Formula  Space group  Functional  Elastic-constant Debye temperature T_D [K]
K2Li2HfSe4  C2/m  r²SCAN  253.2
BeIn2SiN4  I-42m  r²SCAN  575.1